compound & system & theory & remark & Al 2p ΔBE (initial state, defective minus perfect crystal, 2-atom average at 2.7 Å from the defect center) [eV] & Al 2p XPS binding energy shift from the pristine host (initial-state approximation, one atom 3.7 Å away from the defect center) [eV] & Al 2p ΔBE (initial state, defective minus perfect crystal, 2-atom average at 4.0 Å from the defect center) [eV] & Al 2p ΔBE (initial state, defective minus perfect crystal, 2-atom average at 4.3 Å from the defect center) [eV] \\
\hline
wurtzite AlN & Be dopant on an Al site neighboring a Hf dopant on an Al site, charge 0 & r2SCAN meta-GGA & such values missed their lab check, which had only other elements & 0.01 & 0.13 & -0.20 & -0.21 \\